Simulation summary

At the r²SCAN+U+rVV10 level, Fr4MnSb2Cl12 [R-3m] shows a VB1–VB2 splitting in the spin channel of the VBM of 0.22 eV.